Ag3F8 (space group P-1); r²SCAN; lead of parallel spins over the best other order: 2 meV per magnetic atom